{"formula": "CdSr2Br6", "sg": "P-3, trigonal", "xc": "r2SCAN+rVV10", "distance to the next valence band [eV]": 0.00}